First-principles data

Calculations on a cluster of 5 Al atoms on the clean (100) surface of distorted cubic TaN (unreacted adsorbed state) with r²SCAN+rVV10 (remark: this method missed its lab check; a larger cell may hold a lower, longer shape; the slab's magnetism may be an artefact; a soft, vacancy-free slab, unlike the real crystal) yield an energy of the heaped or upright form less the flat-lying form of 0.30 eV.

With rev-vdW-DF2, we obtain for a 2-atom Nb cluster on monolayer MoS2 (unreacted with the surface) (remark: the same calculation in r2SCAN+rVV10 missed its lab check; the heaped form may be barely stable, or a saddle) an energy of the heaped or upright form less the flat-lying form of 1.82 eV.